DFT results

r2SCAN+U and HSE06 run on lithium iron silicate in Pmn21 finished: maximum TSM electromechanical coupling k² = 12.7 %, largest effective e31 of a substrate-clamped film = 1.07 C m⁻², largest energy harvesting figure of merit e31,f²/ε = 15.4 GPa
r2SCAN run on Ca2AlF8 in C2/m finished: first moment of the normalized calcium partial phonon density of states = 218 1/cm, first moment of the normalized aluminum partial phonon density of states = 431 1/cm, first moment of the normalized fluorine partial phonon density of states = 288 1/cm
r2SCAN + SOC run on germanium diselenide in Ibam, n-type carriers finished: S at carrier concentration 1e+18 cm⁻³ and T = 300 K = -400 μV K⁻¹, S at carrier concentration 1e+19 cm⁻³ and T = 300 K = -210 μV K⁻¹, S at carrier concentration 1e+20 cm⁻³ and T = 300 K = -67 μV K⁻¹
r2SCAN run on BaZn2Si2O7 in Cmcm, at 600 K finished: median heat-carrier MFP = 12 nm, median group speed of heat-conducting phonon modes = 2.3 km s⁻¹, median heat-carrier lifetime = 4.5 ps